First-principles data

Formula & Symmetry & System & experimental value & Method & Remark & Result \\
\hline
wurtzite BN & - & - & BN (hexagonal (h-BN), P63/mmc): band gap = 5.8 eV (reflection) & revM11 & - & calculated bandgap 11.94 eV \\
Pb2TiNbO6 & P4/mmm & - & - & GGA-PBEsol & - & D(E) averaged from about 0.2 eV below to about 0.2 eV above EF 0.242 states/eV per atom \\
HfNb2Mo3 & P4/mmm & - & - & HSE & doubtful: it includes the strain energy of another functional's geometry & formation energy per atom -0.04 eV atom⁻¹ \\
PTeS & C2/m & - & - & GGA-PBEsol & - & formation energy per atom -0.01 eV atom⁻¹ \\
Sn₃H₁₂GaN & R3m & - & - & PET-MAD-S 1.6+D3(BJ) (machine-learned potential) & - & frequency of the lowest Γ-point optical mode (negative values denote imaginary frequencies) -38.36 1/cm \\
BeZn3Se4 & P-43m & - & - & HISS & doubtful: it includes the strain energy of another functional's geometry & alloy formation enthalpy from the F4̄3m parent compounds ZnSe and BeSe 19.23 meV per atom \\
Y2RuSi & P4/mmm & on the lattice of Y2RuAl & - & LDA & - & D(E) averaged from about 0.2 eV below to about 0.2 eV above EF 0.477 states/eV per atom; mean Fermi speed 5.408 10⁵ m/s \\
Tl₂Cu₆Se₃S & Cm & - & - & LDA & doubtful: the cell and its end members may not have kept one structure & alloy formation enthalpy from the C2/m parent compounds TlCu₃Se₂ and TlCu₃S₂ 4.118 meV per atom \\
Mg₂Rh₆C & Fm3̄m & - & - & HSE12 & - & D(E) averaged from about 0.2 eV below to about 0.2 eV above EF 0.438 states/eV per atom \\
Sr₄CdPbP₂As₂ & Pm & - & - & HSE & - & volume 30.6 A^3/atom \\
InGa₂ & Fd3̄m & - & - & MS-B86bl & - & formation energy per atom 0.05 eV atom⁻¹ \\
ZrAuIn & F4̄3m & - & - & HSE & - & frequency of the lowest Γ-point optical mode (negative values denote imaginary frequencies) 156.8 1/cm \\